Formula & System & Theory & Remark & Maximum energy along the proposed reaction path, relative to the gas-phase reactant [eV] \\
\hline
*SiH$_2$F$_2$ → *SiHF$_2$ + *H over Rh(211) & - & r2SCAN+rVV10//rev-vdW-DF2 & the same calculation in rev-vdW-DF2 missed its lab check; it probably has a faster way to split; no saddle, as the path falls straight to the products; the slab's lower magnetic state isn't used; a reactant or product has no intact minimum; further bonds break past the saddle & -2.88 \\
bond scission in Al(C$_2$H$_5$)$_3$* giving Al(C$_2$H$_5$)$_2$* and C$_2$H$_5$* on the Al-terminated (100) facet of RuAl bearing 14.9 Al adatoms per nm² & slab cell with a surface area of 1.07 nm² & rev-vdW-DF2 & this method missed its lab check on clean surfaces' barriers; the layer is metastable; no saddle, as the path falls straight to the products; the top lies below the separated reactants or products & -1.23 \\